At the r2SCAN level, ZnNaKO<sub>2</sub> (space group No. 15) (300 K) shows an a-axis lattice thermal conductivity of a single 100 nm grain of 1.7 W/(m K), a κ<sub>L</sub> ∥ b (within one 100 nm grain) of 0.96 W/(m K) and a κ<sub>L</sub> along c in a single 100 nm grain of 2.1 W/(m K). According to r2SCAN, ZnBa<sub>2</sub>Ge<sub>2</sub>OS<sub>6</sub> (space group No. 113) (600 K) has an a-axis lattice thermal conductivity of a single 100 nm grain of 0.84 W/(m K), a κ<sub>L</sub> ∥ b (within one 100 nm grain) of 0.84 W/(m K) and a κ<sub>L</sub> along c in a single 100 nm grain of 0.81 W/(m K). According to r²SCAN+U, CrAlCa<sub>2</sub>O<sub>5</sub> (space group No. 46) (600 K) has an a-axis lattice thermal conductivity of a single 100 nm grain of 2.5 W/(m K), a κ<sub>L</sub> ∥ b (within one 100 nm grain) of 2.6 W/(m K) and a κ<sub>L</sub> along c in a single 100 nm grain of 2.8 W/(m K). At the r²SCAN+U level, NaFeO2 (space group Pna21) (at 300 K) shows an a-axis lattice thermal conductivity of a single 100 nm grain of 4.8 W/(m K), a κ<sub>L</sub> ∥ b (within one 100 nm grain) of 5.7 W/(m K) and a κ<sub>L</sub> along c in a single 100 nm grain of 5.9 W/(m K). According to r2SCAN, CuInAl4Se8 (space group C2) (at 600 K) has an a-axis lattice thermal conductivity of a single 100 nm grain of 1.5 W/(m K), a κ<sub>L</sub> ∥ b (within one 100 nm grain) of 1.6 W/(m K) and a κ<sub>L</sub> along c in a single 100 nm grain of 1.5 W/(m K). According to r2SCAN, Be<sub>4</sub>NaSbO<sub>7</sub> (space group No. 186) (600 K) has an a-axis lattice thermal conductivity of a single 100 nm grain of 5.4 W/(m K), a κ<sub>L</sub> ∥ b (within one 100 nm grain) of 5.4 W/(m K) and a κ<sub>L</sub> along c in a single 100 nm grain of 4.5 W/(m K). At the r²SCAN+rVV10 level, V<sub>2</sub>CoS<sub>6</sub> (space group No. 12) (300 K) (remark: metallic, and in good metals electrons carry most of the heat; the lattice part leaves out scattering by electrons, so may be too high) shows an a-axis lattice thermal conductivity of a single 100 nm grain of 1.6 W/(m K), a κ<sub>L</sub> ∥ b (within one 100 nm grain) of 18 W/(m K) and a κ<sub>L</sub> along c in a single 100 nm grain of 7.5 W/(m K). According to r2SCAN, GaSbO4 (space group I41md) (at 300 K) has an a-axis lattice thermal conductivity of a single 100 nm grain of 13 W/(m K), a κ<sub>L</sub> ∥ b (within one 100 nm grain) of 13 W/(m K) and a κ<sub>L</sub> along c in a single 100 nm grain of 16 W/(m K). According to r2SCAN, Sn<sub>2</sub>ZrO<sub>6</sub> (space group No. 162) (600 K) has an a-axis lattice thermal conductivity of a single 100 nm grain of 5.7 W/(m K), a κ<sub>L</sub> ∥ b (within one 100 nm grain) of 5.7 W/(m K) and a κ<sub>L</sub> along c in a single 100 nm grain of 5.2 W/(m K). According to r²SCAN+U, Mn<sub>3</sub>OF<sub>5</sub> (space group No. 12) (300 K) has an a-axis lattice thermal conductivity of a single 100 nm grain of 4.3 W/(m K), a κ<sub>L</sub> ∥ b (within one 100 nm grain) of 3.6 W/(m K) and a κ<sub>L</sub> along c in a single 100 nm grain of 3.6 W/(m K). According to r2SCAN, β-OsP<sub>4</sub> (600 K) has an a-axis lattice thermal conductivity of a single 100 nm grain of 6.4 W/(m K), a κ<sub>L</sub> ∥ b (within one 100 nm grain) of 6.5 W/(m K) and a κ<sub>L</sub> along c in a single 100 nm grain of 6.4 W/(m K). According to r2SCAN, CoSbS<sub>3</sub> (space group No. 62) (300 K) has an a-axis lattice thermal conductivity of a single 100 nm grain of 1.1 W/(m K), a κ<sub>L</sub> ∥ b (within one 100 nm grain) of 6.4 W/(m K) and a κ<sub>L</sub> along c in a single 100 nm grain of 0.90 W/(m K). At the r²SCAN+rVV10 level, GaGeSb (space group No. 164) (600 K) (remark: metallic, and in good metals electrons carry most of the heat; the lattice part leaves out scattering by electrons, so may be too high) shows an a-axis lattice thermal conductivity of a single 100 nm grain of 6.1 W/(m K), a κ<sub>L</sub> ∥ b (within one 100 nm grain) of 6.1 W/(m K) and a κ<sub>L</sub> along c in a single 100 nm grain of 4.2 W/(m K). According to r2SCAN, RhCuSiS<sub>4</sub> (space group No. 74) (300 K) has an a-axis lattice thermal conductivity of a single 100 nm grain of 6.8 W/(m K), a κ<sub>L</sub> ∥ b (within one 100 nm grain) of 6.3 W/(m K) and a κ<sub>L</sub> along c in a single 100 nm grain of 6.0 W/(m K). According to r²SCAN+rVV10, Ba<sub>3</sub>SiS<sub>5</sub> (space group No. 62) (300 K) has an a-axis lattice thermal conductivity of a single 100 nm grain of 0.76 W/(m K), a κ<sub>L</sub> ∥ b (within one 100 nm grain) of 0.95 W/(m K) and a κ<sub>L</sub> along c in a single 100 nm grain of 0.87 W/(m K). According to r²SCAN+rVV10, HfSeS (space group No. 156) (300 K) has an a-axis lattice thermal conductivity of a single 100 nm grain of 7.6 W/(m K), a κ<sub>L</sub> ∥ b (within one 100 nm grain) of 7.6 W/(m K) and a κ<sub>L</sub> along c in a single 100 nm grain of 0.97 W/(m K). At the r2SCAN level, GaScZnO<sub>4</sub> (space group No. 74) (600 K) shows an a-axis lattice thermal conductivity of a single 100 nm grain of 4.1 W/(m K), a κ<sub>L</sub> ∥ b (within one 100 nm grain) of 4.5 W/(m K) and a κ<sub>L</sub> along c in a single 100 nm grain of 3.9 W/(m K). According to r2SCAN, CaIrO3-type MgGeO<sub>3</sub> (300 K) has an a-axis lattice thermal conductivity of a single 100 nm grain of 7.0 W/(m K), a κ<sub>L</sub> ∥ b (within one 100 nm grain) of 2.4 W/(m K) and a κ<sub>L</sub> along c in a single 100 nm grain of 5.1 W/(m K). According to r2SCAN, Al<sub>2</sub>SrTeO<sub>6</sub> (space group No. 15) (300 K) has an a-axis lattice thermal conductivity of a single 100 nm grain of 3.6 W/(m K), a κ<sub>L</sub> ∥ b (within one 100 nm grain) of 3.0 W/(m K) and a κ<sub>L</sub> along c in a single 100 nm grain of 4.3 W/(m K). At the r2SCAN level, Al<sub>2</sub>ZnGeN<sub>4</sub> (space group No. 121) (600 K) shows an a-axis lattice thermal conductivity of a single 100 nm grain of 18 W/(m K), a κ<sub>L</sub> ∥ b (within one 100 nm grain) of 18 W/(m K) and a κ<sub>L</sub> along c in a single 100 nm grain of 12 W/(m K). According to r²SCAN+rVV10, RbAs (space group No. 19) (300 K) has an a-axis lattice thermal conductivity of a single 100 nm grain of 0.73 W/(m K), a κ<sub>L</sub> ∥ b (within one 100 nm grain) of 0.36 W/(m K) and a κ<sub>L</sub> along c in a single 100 nm grain of 0.39 W/(m K). According to r2SCAN, Fe<sub>2</sub>Ba<sub>3</sub>O<sub>5</sub>Te (space group No. 123) (300 K) has an a-axis lattice thermal conductivity of a single 100 nm grain of 2.6 W/(m K), a κ<sub>L</sub> ∥ b (within one 100 nm grain) of 2.6 W/(m K) and a κ<sub>L</sub> along c in a single 100 nm grain of 1.3 W/(m K). At the r2SCAN level, Ti<sub>8</sub>GeSi<sub>7</sub> (space group No. 2) (300 K) (remark: metallic, and in good metals electrons carry most of the heat; the lattice part leaves out scattering by electrons, so may be too high) shows an a-axis lattice thermal conductivity of a single 100 nm grain of 8.4 W/(m K), a κ<sub>L</sub> ∥ b (within one 100 nm grain) of 8.1 W/(m K) and a κ<sub>L</sub> along c in a single 100 nm grain of 9.0 W/(m K). At the r2SCAN level, SnMnSr (space group No. 129) (600 K) shows an a-axis lattice thermal conductivity of a single 100 nm grain of 1.8 W/(m K), a κ<sub>L</sub> ∥ b (within one 100 nm grain) of 1.8 W/(m K) and a κ<sub>L</sub> along c in a single 100 nm grain of 0.94 W/(m K). At the r2SCAN level, Mg<sub>4</sub>SrBa<sub>3</sub>F<sub>16</sub> (space group No. 8) (300 K) shows an a-axis lattice thermal conductivity of a single 100 nm grain of 0.97 W/(m K), a κ<sub>L</sub> ∥ b (within one 100 nm grain) of 1.4 W/(m K) and a κ<sub>L</sub> along c in a single 100 nm grain of 1.2 W/(m K). According to r²SCAN+rVV10, SnTeSe (space group No. 12) (300 K) has an a-axis lattice thermal conductivity of a single 100 nm grain of 1.1 W/(m K), a κ<sub>L</sub> ∥ b (within one 100 nm grain) of 3.5 W/(m K) and a κ<sub>L</sub> along c in a single 100 nm grain of 3.1 W/(m K). At the r2SCAN level, AlSr<sub>2</sub>O<sub>3</sub>F (space group No. 129) (300 K) shows an a-axis lattice thermal conductivity of a single 100 nm grain of 6.7 W/(m K), a κ<sub>L</sub> ∥ b (within one 100 nm grain) of 6.7 W/(m K) and a κ<sub>L</sub> along c in a single 100 nm grain of 2.0 W/(m K). According to r²SCAN+rVV10, GaAgGeSe<sub>4</sub> (space group No. 82) (300 K) has an a-axis lattice thermal conductivity of a single 100 nm grain of 1.2 W/(m K), a κ<sub>L</sub> ∥ b (within one 100 nm grain) of 1.2 W/(m K) and a κ<sub>L</sub> along c in a single 100 nm grain of 1.4 W/(m K). At the r²SCAN+U level, Cr<sub>2</sub>MnF<sub>8</sub> (space group No. 121) (300 K) shows an a-axis lattice thermal conductivity of a single 100 nm grain of 4.9 W/(m K), a κ<sub>L</sub> ∥ b (within one 100 nm grain) of 4.9 W/(m K) and a κ<sub>L</sub> along c in a single 100 nm grain of 2.2 W/(m K). According to r2SCAN, Li<sub>4</sub>P<sub>2</sub>O<sub>7</sub> (space group No. 2) (300 K) has an a-axis lattice thermal conductivity of a single 100 nm grain of 3.9 W/(m K), a κ<sub>L</sub> ∥ b (within one 100 nm grain) of 3.5 W/(m K) and a κ<sub>L</sub> along c in a single 100 nm grain of 3.8 W/(m K). At the r2SCAN level, Pd<sub>21</sub>Ge<sub>8</sub> (space group No. 88) (300 K) (remark: metallic, and in good metals electrons carry most of the heat; the lattice part leaves out scattering by electrons, so may be too high) shows an a-axis lattice thermal conductivity of a single 100 nm grain of 0.82 W/(m K), a κ<sub>L</sub> ∥ b (within one 100 nm grain) of 0.82 W/(m K) and a κ<sub>L</sub> along c in a single 100 nm grain of 0.76 W/(m K). At the r2SCAN level, PbLi<sub>4</sub>O<sub>4</sub> (space group No. 63) (300 K) shows an a-axis lattice thermal conductivity of a single 100 nm grain of 4.2 W/(m K), a κ<sub>L</sub> ∥ b (within one 100 nm grain) of 3.5 W/(m K) and a κ<sub>L</sub> along c in a single 100 nm grain of 5.5 W/(m K).